formula  case  method  density of states within about 0.2 eV of the Fermi level [states/eV per atom]  spin polarisation near the Fermi level [%]  largest spin moment on one atom [μB]
Au3Ag6In2  (001) film, about 10 Å thick (on the ordered crystal's own axes), with Co for the outermost Ag  DFT (PBEsol)  0.806  -61.45  1.497